AlMoO3 (space group R-3, rhombohedral) by r2SCAN → volume per atom 9.7 Å3/atom
AuCu2Se2 (space group P21/c, monoclinic) by r²SCAN+rVV10 → volume per atom 18.7 Å3/atom
GeIr2O6 (space group Pnnm, orthorhombic) by r2SCAN → volume per atom 10.3 Å3/atom
CoNiO7V2 (space group Cc, monoclinic) by r²SCAN+U → volume per atom 13.4 Å3/atom